DFT results

compound  symmetry  case  method  computed bandgap of the PV cell absorber [eV]  observed
trigonal Ga7Al4As11  P3m1  -  HSE06, with r²SCAN's spin-orbit correction  1.50  -
stannite copper magnesium tin sulfide  -  light: sun, lifetime: 1, gap: HSE06, bands: semilocal  HSE06, with r²SCAN's spin-orbit correction  1.49  band gap = 1.6 eV
MgIn2Se4  I-4  light: 520, lifetime: 1, gap: HSE06, bands: semilocal  HSE06, with r²SCAN's spin-orbit correction  2.21  -
cubic K3BiTe3  P2_13  light: 520, lifetime: 1, gap: HSE06, bands: semilocal  HSE06, with r²SCAN's spin-orbit correction  1.72  -
tetragonal LiCd2InTe4  I-4  -  HSE06, with r²SCAN's spin-orbit correction  1.53  -
Rb5K4Pt2C4I5  C2  -  HSE06, with r²SCAN's spin-orbit correction  1.30  -
MgZnTe2  Pna21  light: 405, lifetime: 1, gap: HSE06, bands: semilocal  HSE06, with r²SCAN's spin-orbit correction  2.48  -
rhombohedral In12P10S3  R3  light: lamp, lifetime: 1, gap: G0W0, bands: semilocal  G0W0 from r²SCAN, with r²SCAN's spin-orbit correction  1.60  -